Within optB88-vdW//r2SCAN+rVV10, the reaction O-H* + Ru(tmm)(CO)3 → O-Ru(CO)3(tmm·H)* (Ru(tmm)(CO)3 = tricarbonyl(trimethylenemethane)ruthenium) at a full inhibitor layer of phenol (bound by phenol + OH* → C6H5O* + H2O; 4.1 per nm²), less one molecule per cell, on amorphous SiO2 film surface with an areal OH density of 4.1/nm² (slab cell with a surface area of 1.45 nm²) (remark: not checked against measurements; one patch of a glass that a learned potential made; the slab has a lower form) is found to have a ΔE_r for forming the adsorbed products from the non-interacting reactants of 1.04 eV.

Within HSE06-D3(BJ)//r2SCAN+rVV10, the reaction Hf(NMe2)4 → HfC8H24N4(H)* (in which the surface's O-H bond parts, with what it took from the surface in brackets; Hf(NMe2)4 = tetrakis(dimethylamido)hafnium) at a full inhibitor layer of 1,2-ethanedithiol (bound by ethanedithiol + OH* → C2H5S2* + H2O; 3.3 per nm²), less one molecule per cell, on amorphous HfO2 film surface with an areal OH density of 6.7/nm² (slab cell with a surface area of 1.19 nm²) (remark: not checked against measurements; one patch of a glass that a learned potential made) is found to have a ΔE_r for forming the adsorbed products from the non-interacting reactants of -1.86 eV.

Within r2SCAN+rVV10, the reaction Ru(C6H6)(chd) → Ru(C6H6)* + chd (Ru(C6H6)(chd) = (benzene)(1,3-cyclohexadiene)ruthenium) on TiN(111) terminated by a full O overlayer where the next N plane would sit, with one H per three O (slab cell with a surface area of 0.93 nm²) (remark: not checked against measurements) is found to have a net reaction energy with reactants and products at infinite separation of 1.44 eV.

The reaction C9H13O3Si* + H2O → SiPh(OMe)3 + OH* at a full inhibitor layer of trimethoxy(phenyl)silane (bound by SiPh(OMe)3 → SiC9H13O3* + ½ H2; 1.3 per nm²) on bare W(110) (1.48 nm² cell) was studied in RPBE//r2SCAN+rVV10 (remark: r2SCAN+rVV10 missed its lab check on layers' densities and losses; some of the layer's molecules broke further as it was packed), where its ΔE_r for forming the adsorbed products from the non-interacting reactants equals -0.68 eV, its net reaction energy with reactants and products at infinite separation equals -0.84 eV and its energy required to desorb the gaseous product equals -0.16 eV.

Within optB88-vdW//r2SCAN+rVV10, the reaction Ru(tmm)(CO)3 → Ru(tmm)(CO)2* + CO* (Ru(tmm)(CO)3 = tricarbonyl(trimethylenemethane)ruthenium) at a full inhibitor layer of (dimethylamino)trimethylsilane (bound by SiMe3(NMe2) → SiC5H14N* + ½ H2; 1.9 per nm²) on clean Cu(110) (slab cell with a surface area of 1.08 nm²) (remark: not checked against measurements) is found to have a ΔE_r for forming the adsorbed products from the non-interacting reactants of 0.28 eV.

The reaction [C6H17N2Si]* + HfCp2Me2 → Me* + [C6H17N2Si]Hf(C5H5)2Me* (HfCp2Me2 = bis(cyclopentadienyl)dimethylhafnium) at a full inhibitor layer of bis(dimethylamino)dimethylsilane (bound by SiMe2(NMe2)2 → SiC6H17N2* + ½ H2; 1.9 per nm²) on clean Ru(0001) (slab cell with a surface area of 1.57 nm²) was studied in r2SCAN+rVV10 (remark: not checked against measurements), where its ΔE_r for forming the adsorbed products from the non-interacting reactants equals 0.25 eV.